Computed values

Fe4Pt4AlGa (P2/m) | DFT (PBEsol) | bulk modulus B0 204 GPa
rhombohedral tellurium (R3̄) | AM05 (remark: doubtful: it includes the strain energy of another functional's geometry) | energy relative to the P3121 phase 21.69 meV per atom